Calculated properties

- perovskite SrHfO3 with 2 Bi substituting for Sr and 1 Sr vacancy per 8 formula units, lowest arrangement found, stress-free, space group Pm, pseudocubic axes a ≤ b ≤ c: PBEsol on r²SCAN+rVV10 geometries (remark: not checked against measurements) mean Hf Born charge Z* parallel to a 5.70 e, bb component of the Born effective charge tensor averaged over Hf sites 5.63 e, average Born effective charge of Hf along the c axis 5.54 e, mean O Born charge Z* parallel to a -2.85 e, bb component of the Born effective charge tensor averaged over O sites -2.70 e, average Born effective charge of O along the c axis -2.75 e